First-principles data

crystal	space group	case	method	remark	result	experiment
MgPb2S3	No. 71	neutral S_Pb center, 30-atom cell	DFT-HSE06	-	calculated widest gap near the Fermi level 1.230 eV; calculated gap between filled and empty levels 0.000 eV	-
Ga2Te3	No. 109	Si_Ga center, 1 in 12	r2SCAN+D3(BJ)-ATM	-	calculated widest gap near the Fermi level 0.782 eV; calculated gap between filled and empty levels 0.000 eV	undoped Ga2Te3 (F-43m): band gap 1.1 eV (298 K)
Ca4N2ClI	R-3m	neutral I vacancy, 32-atom cell	DFT-HSE06	doubtful: the run may have ended in a false, metastable or unconverged electronic or spin state	calculated widest gap near the Fermi level 1.732 eV; calculated gap between filled and empty levels 0.000 eV; net spin moment of the cell 0.500 μB	-
M-type LuTaO4	C2/c	Ir substituting for Lu, 1 in 4	DFT-PBEsol	doubtful	calculated widest gap near the Fermi level 1.684 eV	-